1. SiH3 adsorbed on Si0.5Ge0.5(100)-(2×1), with one H on each dimer atom, coverage 0.82 per nm², reacted: SiH4 (with H from the surface, unbound): rev-vdW-DF2//r²SCAN+rVV10 (remark: not checked against measurements; one random arrangement of the alloy; other products may be lower) reactive adsorption energy relative to the gas-phase molecule (negative = exothermic) -1.13 eV
2. SiMeCl3 adsorbed on hydroxylated monoclinic HfO2(-111), with 2.3 terminal OH and 2.3 bridging OH per nm², coverage 0.76 per nm², reacted: split into SiCH3Cl2 (on Hf and O) and Cl (on Hf), 1 Si-Cl bond opened: rev-vdW-DF2//r²SCAN+rVV10 (remark: not checked against measurements; other products may be lower) reactive adsorption energy relative to the gas-phase molecule (negative = exothermic) -2.07 eV